Calculated properties

Crystal  Symmetry  Theory  Energy of formation [eV per atom]
monoclinic Be2BPN4  Pc, #7  DFT-r2SCAN  -1.19